Computed values

At the PBEsol level, the point defect P_C in rhombohedral HfZrC2 (R-3m, #166) (1 in every 14 substituted) shows a unit-cell parameter a of 3.311 Å, a lattice parameter c of 16.22 Å, an average distance from the dopant site to its 6 nearest neighbors of 2.462 Å and a lattice volume change on a per-atom basis of 2.940 %.